DFT results

According to r2SCAN, RbCoNbSe₃ (P2₁/m, No. 11) has a rubidium electric field gradient (Vzz) of -5.00 ×10²¹ V/m², an EFG asymmetry parameter η at the Rb site of 0.39, a magnitude of e²qQ/h at the Rb site of 16.1 MHz, a maximum rubidium nuclear quadrupole resonance (NQR) frequency of 8.27 MHz, a cobalt electric field gradient (Vzz) of 4.86 ×10²¹ V/m² and an EFG asymmetry parameter η at the Co site of 0.87.

At the r2SCAN level, Ti₂Rh₄Zn₃ (P3̄m1, No. 164) shows a titanium electric field gradient (Vzz) of 1.85 ×10²¹ V/m², an EFG asymmetry parameter η at the Ti site of 0.00, a magnitude of e²qQ/h at the Ti site of 11.1 MHz and a maximum titanium nuclear quadrupole resonance (NQR) frequency of 2.37 MHz.

According to r2SCAN+rVV10, Sr2CoIr (R3m) has a cobalt electric field gradient (Vzz) of 3.06 ×10²¹ V/m², an EFG asymmetry parameter η at the Co site of 0.00, a magnitude of e²qQ/h at the Co site of 31.1 MHz and a maximum cobalt nuclear quadrupole resonance (NQR) frequency of 6.65 MHz.

At the r2SCAN level, RbK₂LuV₂O₈ (P3̄m1, No. 164) shows a vanadium electric field gradient (Vzz) of -2.61 ×10²¹ V/m², an EFG asymmetry parameter η at the V site of 0.00, a magnitude of e²qQ/h at the V site of 3.28 MHz and a maximum vanadium nuclear quadrupole resonance (NQR) frequency of 0.702 MHz.